DFT results

HSE06 with spin–orbit coupling predicts that positive charge carriers (holes) in O₇Sc₂Ti₂ (C2/m) has a Seebeck coefficient at 300 K (doping 1e+18 per cm³) of 693 μV/K, a Seebeck coefficient at 300 K (doping 1e+19 per cm³) of 495 μV/K, a Seebeck coefficient at 300 K (doping 1e+20 per cm³) of 301 μV/K and a Seebeck coefficient at 300 K (doping 1e+21 per cm³) of 131 μV/K.
r2SCAN meta-GGA gives Ca₃Ge₅O₁₄Zn (P321) a largest shear thickness coupling k2 of 0.4 %, a largest clamped film e31f of 0.26 C/m² and a largest harvesting figure of 0.37 GPa.
r²SCAN+U and HSE06 predicts that Ca₃O₁₂SrV₄ (Pm) (remark: signs depend on the cell's orientation) has a piezoelectric strain coefficient (d11) of 1.5 pC/N, a piezoelectric strain coefficient (d12) of 0.9 pC/N, a piezoelectric strain coefficient (d13) of -0.6 pC/N, a piezoelectric strain coefficient (d15) of 11.5 pC/N, a piezoelectric strain coefficient (d24) of 0.6 pC/N and a piezoelectric strain coefficient (d26) of 0.3 pC/N.
r2SCAN meta-GGA predicts that BiCu₂O₆P (Pnma) has a mean phonon frequency (Bi) of 104 cm-1, a mean phonon frequency (Cu) of 202 cm-1, a mean phonon frequency (P) of 624 cm-1 and a mean phonon frequency (O) of 470 cm-1.